Calculated properties

(101)-oriented α-cristobalite SiO2 with 4.9 single surface silanol groups per square nanometer, etch step (*O)SiF3 + CHF3(g) → *OCHF2 + SiF4(g) (CHF3 breaking the last Si-O back bond; once the site has reacted with 2 HF), simulation cell of 1.63 nm² by r2SCAN+rVV10 (remark: not checked against measurements) => reactant adsorption energy (negative if bound) -0.39 eV, overall reaction energy (isolated reactants to isolated products) -0.03 eV, reaction energy ΔE at the most favourable site found (isolated reactants to isolated products) -0.09 eV, reaction energy before product desorption (relative to isolated reactants) -0.55 eV, E_des of the gaseous product 0.52 eV
Cl-terminated Si(100)-(2×1), one Cl per dimer atom, etch step Cl2(g) → Cl (held as an anion, near the surface but with no covalent bond to it) + Cl (on the site's own Si and its neighbour Si), with the surface's Si-Si (the named bond) parted (the first reaction of Cl2 near the Si-Si dimer bond of (*Ge)(*Si)(*SiCl)SiCl; Ge in place of one of the site's Si neighbours), surface area of 1.18 nm² per cell by HSE06-D3(BJ)//r2SCAN+rVV10 with a ωB97M-V cluster correction (remark: not checked against measurements) => adsorption energy before reaction (negative if bound) -0.18 eV, reaction energy referenced to the separated reactants 0.09 eV